compound  symmetry  system  method  result
Cu2SnS3  Imm2  +2% biaxial strain in the (001) plane, other dimensions held  HSE06  E(ε) − E(0) 7.036 meV per atom; average in-plane stress (tensile positive) 2.669 GPa
tetragonal ordered Ir3Si0.5Ge0.5  I-42m, no. 121  -  WC  heat of formation -0.24 eV/atom
monoclinic HfTi2GeO8  P2/m, no. 10  -  r2SCAN  cell volume per atom 10.7 Å3/atom
tetragonal Ag2BiGaS4  I-4, no. 82  -  r2SCAN+D3(BJ)  mean electronic dielectric constant ε∞ 7.173; directionally averaged long-wavelength refractive index 2.678